Simulation summary

compound & space group & method & remark & result \\
\hline
Pb$_3$(BO$_3$)$_2$ & No. 167 & DFT (r2SCAN) & - & ΔE$_f$ -1.85 eV/atom \\
Cs$_2$SnBi$_2$ & No. 72 & r2SCAN+rVV10 & - & net magnetization 0.00 μB/atom \\
WOBr$_4$ (tungsten(VI) oxytetrabromide) & No. 79 & r2SCAN+rVV10 & - & density 5.49 g/cc; energy relative to the most stable decomposition products -31 meV per atom; crystal binding energy relative to isolated atoms 3.86 eV/atom \\
Sr2GaGeP & P21/m & r2SCAN+rVV10 & without LO-TO splitting & highest phonon wavenumber at q = 0 (without LO–TO splitting) 379 cm⁻¹ \\